First-principles data

AlFeKH6 (P312) by r²SCAN -> number of electrons in occupied 1s states per H atom 1.2, centre of gravity of the occupied H 1s states with respect to the top of the valence band -4.17 eV
CaB3F12 (P63/m) by r²SCAN -> number of electrons in occupied 2p states per B atom 0.8, B 2p-band center vs. EF (occupied states) -4.36 eV, number of electrons in occupied 2p states per F atom 5.5, F 2p-band center vs. EF (occupied states) -2.10 eV
MnPdTe3 (Pm) by r2SCAN+rVV10 -> number of electrons in occupied 3d states per Mn atom 5.5, Mn 3d-band center vs. EF (occupied states) -3.26 eV, number of electrons in occupied 4d states per Pd atom 9.2, Pd 4d-band center vs. EF (occupied states) -3.41 eV, number of electrons in occupied 5s states per Te atom 1.9, Te 5s-band center vs. EF (occupied states) -11.46 eV
C2H7IN6 (Pna21) by r2SCAN+rVV10 -> number of electrons in occupied 5p states per I atom 5.7, centre of gravity of the occupied I 5p states with respect to the top of the valence band -0.45 eV
Pb2O(OH)I (C2/m) by r2SCAN+rVV10 -> number of electrons in occupied 1s states per H atom 0.3, centre of gravity of the occupied H 1s states with respect to the top of the valence band -6.68 eV, number of electrons in occupied 5p states per I atom 5.4, centre of gravity of the occupied I 5p states with respect to the top of the valence band -1.30 eV
CuDy3SiSe7 (P63) by r²SCAN -> number of electrons in occupied 5d states per Dy atom 1.8, number of electrons in occupied 3d states per Cu atom 9.7, centre of gravity of the occupied Cu 3d states with respect to the top of the valence band -1.81 eV, number of electrons in occupied 3p states per Si atom 2.3, number of electrons in occupied 4p states per Se atom 4.6, centre of gravity of the occupied Se 4p states with respect to the top of the valence band -2.68 eV
PaMn2YO8 (C2) by r2SCAN+U -> number of electrons in occupied 5f states per Pa atom 1.5, centre of gravity of the occupied Pa 5f states with respect to the top of the valence band -1.93 eV, number of electrons in occupied 2p states per O atom 4.8, centre of gravity of the occupied O 2p states with respect to the top of the valence band -2.52 eV
PdNiTe3 (Pm) by r²SCAN -> number of electrons in occupied 5p states per Te atom 4.2, Te 5p-band center vs. EF (occupied states) -3.49 eV
GaTeS3 (P21/c) by r2SCAN+rVV10 -> number of electrons in occupied 3p states per S atom 4.5, centre of gravity of the occupied S 3p states with respect to the top of the valence band -2.49 eV
ZnMg30CuO32 (P4/mmm) by r2SCAN+U -> number of electrons in occupied 3d states per Cu atom 9.2, centre of gravity of the occupied Cu 3d states with respect to the top of the valence band -3.61 eV, number of electrons in occupied 3d states per Zn atom 9.9, centre of gravity of the occupied Zn 3d states with respect to the top of the valence band -5.08 eV, number of electrons in occupied 2p states per O atom 5.5, centre of gravity of the occupied O 2p states with respect to the top of the valence band -2.66 eV
FeVF6 (R-3) by r2SCAN+U -> number of electrons in occupied 3d states per Fe atom 5.5, centre of gravity of the occupied Fe 3d states with respect to the top of the valence band -7.27 eV, number of electrons in occupied 3d states per V atom 2.9, centre of gravity of the occupied V 3d states with respect to the top of the valence band -2.36 eV, number of electrons in occupied 2p states per F atom 5.6, centre of gravity of the occupied F 2p states with respect to the top of the valence band -4.72 eV
AgTh2 (I4/mcm) by r²SCAN -> number of electrons in occupied 6d states per Th atom 3.0, Th 6d-band center vs. EF (occupied states) -1.41 eV, number of electrons in occupied 5f states per Th atom 0.4, Th 5f-band center vs. EF (occupied states) -0.93 eV, number of electrons in occupied 4d states per Ag atom 9.6, Ag 4d-band center vs. EF (occupied states) -5.51 eV
Fe3NbP6O24 (R3) by r2SCAN+U -> number of electrons in occupied 2p states per O atom 5.0, O 2p-band center vs. EF (occupied states) -2.90 eV
Fe6Co2CaSr7O24 (Amm2) by r2SCAN+U -> number of electrons in occupied 3d states per Co atom 6.7, Co 3d-band center vs. EF (occupied states) -5.31 eV, number of electrons in occupied 3d states per Fe atom 5.6, Fe 3d-band center vs. EF (occupied states) -6.06 eV, number of electrons in occupied 2p states per O atom 5.1, O 2p-band center vs. EF (occupied states) -2.63 eV
AlMnV6 (Amm2) by r²SCAN -> number of electrons in occupied 3d states per V atom 4.0, V 3d-band center vs. EF (occupied states) -1.41 eV, number of electrons in occupied 3d states per Mn atom 5.8, Mn 3d-band center vs. EF (occupied states) -1.95 eV, number of electrons in occupied 3p states per Al atom 2.7, Al 3p-band center vs. EF (occupied states) -2.77 eV
Lu2Fe2O7 (Fd-3m) by r2SCAN+U -> number of electrons in occupied 2p states per O atom 5.0, O 2p-band center vs. EF (occupied states) -3.17 eV